Simulation summary

Formula & Symmetry & Functional & Result \\
\hline
tetragonal SnGe$_2$Si(102) surface & I-42d, no. 122 & the study of adsorption in HSE06 (starting from r2SCAN's structures) & DFT-HSE06 adsorption energy of atomic oxygen -0.44 eV; DFT-HSE06 adsorption energy of atomic sulfur -0.53 eV; HSE06 adsorption energy difference ΔE_O* − ΔE_S* 0.09 eV \\
rhombohedral K$_2$Ni$_9$In$_7$Sb$_4$ & R-3m, no. 166 & r2SCAN+rVV10 & average surface energy γ$_{avg}$ of the Wulff particle 0.44 J/m^2; relative area of the most exposed facet family in the Wulff construction 70 %; flatness of the minimum-surface-energy crystal shape 4.25; elongation of the Wulff polyhedron 1; Wulff shape sphericity Ψ 0.65; E$_{form}$ (5 nm NP) -0.159 eV atom⁻¹ \\